First-principles data

* SnSi$_{2}$CGe$_{2}$(11$\bar{2}$0) surface [P3m1], film 3.8 angstroms in thickness: DFT (LDA) ionization energy 5.1 eV
* orthorhombic SnF$_{2}$(001) surface, film 8.2 angstroms in thickness: DFT-PBE ionization energy 5.6 eV
* TlAlPAs(11$\bar{2}$0) surface [P3m1], film 10.3 angstroms in thickness: DFT-r2SCAN ionization energy 5.1 eV
* Zn$_{2}$GeO$_{4}$(110) surface [I$\bar{4}$2d], film 7.6 angstroms in thickness: DFT-PBE ionization energy 7.4 eV
* Ga$_{2}$NP(11$\bar{2}$0) surface [P3m1], film 5.3 angstroms in thickness: PW91 ionization energy 5.4 eV
* HfS$_{2}$, neutral S on the Hf site in a sheet, 36-site supercell: HSE06@PBE (remark: doubtful) ionization energy 6.8 eV
* In$_{5}$P$_{2}$As$_{2}$Sb(100) surface [I$\bar{4}$m2], film 8.6 angstroms in thickness: DFT-PBE ionization energy 4.6 eV
* LiAlH$_{4}$(110) surface [P$\bar{4}$3m], film 11.3 angstroms in thickness: DFT-PBEsol ionization energy 7.0 eV
* AlBN$_{2}$(010) surface [Cm], film 4.1 angstroms in thickness: DFT-PBE ionization energy 4.8 eV
* InGaS$_{3}$(10$\bar{1}$0) surface [R32], film 7.4 angstroms in thickness: HSE06@PBE ionization energy 7.0 eV
* pyrite-type CuSe$_{2}$(110) surface, film 4.4 angstroms in thickness: DFT-PBE ionization energy 5.5 eV
* BaSrHfZrO$_{6}$(100) surface [I$\bar{4}$], film 5.9 angstroms in thickness: DFT-PBEsol ionization energy 5.0 eV
* Ca$_{2}$VN$_{3}$(001) surface [C2/c], film 11.5 angstroms in thickness: DFT-PBE ionization energy 4.5 eV
* Hg2Zn3S5 [R3m], (11-20) surface, 5.9 Å film: DFT-PBEsol ionization energy 6.0 eV
* Ga$_{3}$As$_{2}$Sb(11$\bar{2}$0) surface [P3m1], film 6.2 angstroms in thickness: PBE+D3(BJ) ionization energy 4.8 eV
* HfO2 [P42/nmc], (100) surface, 8.9 Å film: PBE0@PBE ionization energy 6.6 eV